Calculated properties

Compound & Space group & Case & Functional & Remark & Result \\
\hline
rhombohedral InCrNbO$_7$ & R$\bar{3}$ & - & r²SCAN+rVV10 & - & bulk elastic modulus 47 GPa \\
orthorhombic ScPd$_7$ & Cmmm & - & r²SCAN & - & bulk elastic modulus 171 GPa \\
orthorhombic ZnBeS$_2$ & Pmc2$_1$ & - & HSE06 & - & calculated E$_g$ 4.4 eV \\
Hf9C2N8 & P-1 & - & r²SCAN & - & mass per unit volume 12.39 g/cm3; energy relative to the most stable decomposition products 59 meV per atom; cohesive energy (E$_{coh}$) 7.53 eV per atom; total DOS at the Fermi energy 0.17 per eV per atom \\
hexagonal TiTaN$_2$(10$\bar{1}$2) & P$\bar{6}$m2 & - & r²SCAN & - & surface energy γ 2.8 J/m² \\
Cu2SiTe2Se & Cmc21 & - & r²SCAN+rVV10 & - & net magnetization 0.0 μ_B/atom \\
tetragonal LiTaTeO$_6$ & P4$_2$nm & - & GLLB-SC & - & calculated E$_g$ (GLLB-SC) 4.51 eV \\
orthorhombic Al$_3$BO$_6$ & Pnma & - & r²SCAN+rVV10 & - & E$_{form}$ -3.2 eV per atom \\
orthorhombic gallium monotelluride (GaTe) & Cmc2$_1$ & (011) slab & r²SCAN+D4 & perhaps lowered by a distortion & surface energy γ 0.4 J/m² \\
Sc4Zr2Ti3Al19 & P4/mmm & - & r²SCAN & the magnetic order is undecided & net magnetization 0.0 μ_B/atom \\
trigonal Ag$_2$Hg$_2$PdF$_{18}$ & P$\bar{3}$ & - & r²SCAN & - & bulk elastic modulus 18 GPa \\
CsAsSeS5 & P1 & - & r²SCAN+rVV10 & - & bulk elastic modulus 12 GPa \\
monoclinic nickel(II) pyrovanadate (Ni$_2$V$_2$O$_7$) & P2$_1$/c & (010) slab & r²SCAN+rVV10 & about 0.3 eV less on a face of like energy & depth of the valence band maximum below the vacuum level in semilocal DFT 7.66 eV; semilocal electron affinity χ = E$_{vac}$ − E$_C$ 5.66 eV \\
cubic RhPdIn$_2$(211) & Fm$\bar{3}$m & - & r²SCAN & - & surface energy γ 1.1 J/m² \\
Li2Sr3CaY2Mg10N12 & P3m1 & - & r²SCAN & - & E$_{form}$ -1.0 eV per atom \\
MoHg6As7P7 & R3 & - & r²SCAN+rVV10 & - & bulk elastic modulus 27 GPa \\
monoclinic BaLa$_2$ZnSe$_5$ & P2$_1$/c & - & r²SCAN+rVV10 & - & net magnetization 0.0 μ_B/atom \\
cubic Tl$_4$CaU$_3$O$_{12}$ & Im$\bar{3}$m & - & r²SCAN & - & mass per unit volume 8.99 g/cm3; cohesive energy (E$_{coh}$) 5.67 eV per atom \\
La2PdGa & Amm2 & - & r²SCAN & - & E$_{form}$ -0.7 eV per atom \\
monoclinic La$_2$Ti$_2$Si$_2$O$_{11}$(001) & P2$_1$/c & - & r²SCAN & - & surface energy γ 1.1 J/m² \\
monoclinic LiSrCaMg$_2$AlN$_4$ & C2/m & - & r²SCAN & - & bulk elastic modulus 108 GPa \\
Y2Hf7N10 & C2/m & (102) surface & r²SCAN & - & surface energy γ 1.3 J/m² \\
pyrochlore lutetium dititanate & - & - & r²SCAN & - & V/N 11 A^3/atom \\
Zn2GeO4 & R-3 & (21-31) surface, against: CdTe & band alignment (HSE06, as a correction to r²SCAN+rVV10) & about 0.3 eV less on a face of like energy & E$_{CBM}$ − E$_{CBM}$(CdTe) for the most stable facet in HSE06 -0.05 eV; barrier height min(Φ$_e$, Φ$_h$) from CdTe at the HSE06 level -0.05 eV \\